DFT results

| formula | symmetry | theory | remark | magnetic moment [μB per atom] |
|---|---|---|---|---|
| double perovskite Sr2ZnMoO6 | I4/m, no. 87 | r2SCANh | - | 0.00 |
| MgCr2Te4 | Fd-3m | r2SCAN | - | 0.86 |
| LuZnSi | P-6m2, no. 187 | r2SCAN | - | 0.00 |
| RbGaSiO4 | P63 | PBE | - | 0.00 |
| Cr2SnO6 | P42/mnm, no. 136 | PBE | - | 0.44 |
| Sc2TcO5 | P1, no. 1 | r2SCAN | - | 0.00 |
| TlLu5S8 | C2/m, no. 12 | r2SCAN | - | 0.00 |
| K2PtSb2 | Cmcm, no. 63 | r2SCAN+rVV10 | - | 0.00 |
| Ca4SbAsO | I4mm, no. 107 | r2SCAN | - | 0.00 |
| Na3AuP2 | P-1, no. 2 | PBE | - | 0.00 |
| YNi2Be3 | P6/mmm, no. 191 | r2SCAN | - | 0.00 |
| ErMoAl4Ge2 | R-3m, no. 166 | r2SCAN | 4f moments left out | 0.00 |
| MnSnS2 | Pmmn | r2SCAN | - | 0.00 |
| Mg3CrN4 | Pmn21, no. 31 | r2SCAN | - | 0.00 |
| CsCuHfSe3 | Cmcm, no. 63 | r2SCAN+rVV10 | - | 0.00 |
| TiNbZn | Cm | r2SCAN | - | 0.00 |
| LiAuI2 | P-42m | r2SCAN+rVV10 | - | 0.00 |
| LiMnF3 | R3 | r2SCAN | the magnetic order is undecided | 0.75 |
| α-ZrNI | - | vdW-DF3-opt2 | - | 0.00 |
| Gd2RhPd3Sn2 | R3m | PBE | - | 0.00 |
| K2Hg2O3 | Pmmn | r2SCAN | - | 0.00 |
| KNa2BiF6 | Pc | r2SCAN+rVV10 | - | 0.00 |
| K2Na8O5 | C2/m | r2SCAN | - | 0.00 |
| BaGa(BO3)F2 | P63/m | r2SCAN+rVV10 | - | 0.00 |